{"compound": "BaRhZn₂Ga", "space_group": "P4/mmm", "method": "r2SCAN", "bulk modulus [GPa]": 72}
{"compound": "Ac₅Bi₂O₁₀Cl", "space_group": "C2/m", "method": "r2SCAN", "nearest neighbours (Bi–O) [Å]": 2.08, "nearest neighbours (Ac–O) [Å]": 2.45, "nearest neighbours (Bi–Cl) [Å]": 3.19}